hexagonal UPdSb in P6₃/mmc, (101̄0) slab, PdSb-terminated, with 2 U beneath / r²SCAN / surface energy 1.29 J/m²
CaNiPt in Imma, (110) surface, ending in half a plane of Ca over NiPt / r²SCAN / surface energy 1.39 J/m²